compound & space group & case & method & remark & result & expt. \\
\hline
Th2CoN3 & Immm & (100) surface, 3.5 Å film & DFT-PBEsol & - & D(E) averaged from about 0.2 eV below to about 0.2 eV above EF 0.568 states/eV per atom; spin polarization P close to the Fermi level -44.49 %; largest local magnetic moment (spin contribution) 0.516 μB & - \\
Au-Sn compound AuSn₄ & - & thin film exposing the (001) face, slab thickness of about 10 Å & PW91 & - & D(E) averaged from about 0.2 eV below to about 0.2 eV above EF 0.461 states/eV per atom & - \\
AgCu4Al5 & Cm & (010) surface, 8.2 Å film & PBEsol+D3(BJ) & - & D(E) averaged from about 0.2 eV below to about 0.2 eV above EF 0.335 states/eV per atom & - \\
Hf4CN & Cmmm & (010) surface, 15.1 Å film & DFT-PBEsol & - & D(E) averaged from about 0.2 eV below to about 0.2 eV above EF 0.602 states/eV per atom & - \\
magnesium zinc oxide (Mg₂ZnO₃) & - & thin film exposing the (001) face, thickness ≈ 9 Å, indexed as {110} in the underlying cubic cell, Cu substituted for the outermost Mg & DFT-PBE & - & D(E) averaged from about 0.2 eV below to about 0.2 eV above EF 0.749 states/eV per atom & - \\
HfTiS2Se2 & Pm & sheet, 1 layer & PBE+D3(BJ) & doubtful & D(E) averaged from about 0.2 eV below to about 0.2 eV above EF 0.125 states/eV per atom & - \\
aluminum niobium nitride (AlNbN₂) & R-3m & (11-20) facet, 7.2 Å thick layer & DFT-PBEsol & - & D(E) averaged from about 0.2 eV below to about 0.2 eV above EF 0.381 states/eV per atom & - \\
vacancy-ordered double perovskite Cl₆Rb₂W(111) slab & - & 22.7 Å thick layer & DFT-PBEsol & - & D(E) averaged from about 0.2 eV below to about 0.2 eV above EF 1.190 states/eV per atom & - \\
rutile VO2 & P42/mnm & - & DFT-PBEsol & doubtful & D(E) averaged from about 0.2 eV below to about 0.2 eV above EF 0.827 states/eV per atom & - \\
TaSiAs & P4/nmm & - & DFT-PBEsol & - & D(E) averaged from about 0.2 eV below to about 0.2 eV above EF 0.246 states/eV per atom & - \\
Co-Fe compound CoFe & - & thin film exposing the (100) face, about 8 Å thick, with manganese in place of the outermost iron & DFT (LDA) & - & D(E) averaged from about 0.2 eV below to about 0.2 eV above EF 0.975 states/eV per atom; largest local magnetic moment (spin contribution) 4.023 μB & - \\
Hf4ZrN5 & Immm & - & DFT-PBEsol & - & D(E) averaged from about 0.2 eV below to about 0.2 eV above EF 0.294 states/eV per atom & - \\
Li-Cr-Ru compound LiCrRu₂ & Fm-3m & - & DFT-r2SCAN & - & D(E) averaged from about 0.2 eV below to about 0.2 eV above EF 0.779 states/eV per atom; average Fermi velocity 3.659 10⁵ m/s & - \\
Au-Ga compound AuGa & Pnma & (001) facet, 9.5 Å thick layer & DFT-PBE & - & D(E) averaged from about 0.2 eV below to about 0.2 eV above EF 0.365 states/eV per atom & - \\
LaPd2Ge2 & I4/mmm & (100) surface, 4.4 Å film & DFT-r2SCAN & - & D(E) averaged from about 0.2 eV below to about 0.2 eV above EF 0.757 states/eV per atom & - \\
LuS₂Se₂Ta & Pm & - & DFT (LDA) & - & D(E) averaged from about 0.2 eV below to about 0.2 eV above EF 0.143 states/eV per atom & - \\
Ge₂HfSi₂Ti(100) slab & C2 & 6.5 Å thick layer & DFT-PBEsol & doubtful & D(E) averaged from about 0.2 eV below to about 0.2 eV above EF 0.579 states/eV per atom & - \\
Au-Ag compound Au₄Ag & C2/m & (001) facet, 6.1 Å thick layer & DFT-PBE & - & D(E) averaged from about 0.2 eV below to about 0.2 eV above EF 0.322 states/eV per atom & - \\
WC-type NNb(11-20) slab & - & 5.9 Å thick layer & PBE+SOC & - & D(E) averaged from about 0.2 eV below to about 0.2 eV above EF 0.619 states/eV per atom & - \\
FePd & P63/mmc & - & DFT-PBE & - & D(E) averaged from about 0.2 eV below to about 0.2 eV above EF 0.888 states/eV per atom; average Fermi velocity 3.549 10⁵ m/s; spin polarization P close to the Fermi level -69.02 %; largest local magnetic moment (spin contribution) 2.989 μB & FePd (CuAu type, P4/mmm): ordered moment = 2.9 μB (for Fe, ordered state) \\
Ta & - & thin film exposing the (111) face, slab thickness of about 10 Å & DFT-PBEsol & - & D(E) averaged from about 0.2 eV below to about 0.2 eV above EF 1.159 states/eV per atom & - \\
face-centered cubic Pt & - & - & PBE+SOC & - & D(E) averaged from about 0.2 eV below to about 0.2 eV above EF 1.631 states/eV per atom; average Fermi velocity 3.925 10⁵ m/s & - \\
Ti-Ta-Ru-Cu compound Ti₃Ta₃Ru₄Cu₂ & P-3m1 & (10-10) facet, 7.6 Å thick layer & DFT-r2SCAN & - & D(E) averaged from about 0.2 eV below to about 0.2 eV above EF 0.772 states/eV per atom & - \\
Ru-Co compound Ru₃Co & Imm2 & (100) facet, 4.0 Å thick layer & DFT-PBEsol & - & D(E) averaged from about 0.2 eV below to about 0.2 eV above EF 1.374 states/eV per atom; spin polarization P close to the Fermi level 4.11 %; largest local magnetic moment (spin contribution) 1.668 μB & - \\